Calculated properties

crystal	symmetry	system	theory	smaller of the magnetic-ion shares of the valence and conduction band edge states in DMFT, taken as 0 when no gap exists or a wide band sets it [%]
ZrCuSiAs-type LaMnAsO	P4/nmm	double counting: following, kelvin: 600	PBEsol+DMFT at 600 K	20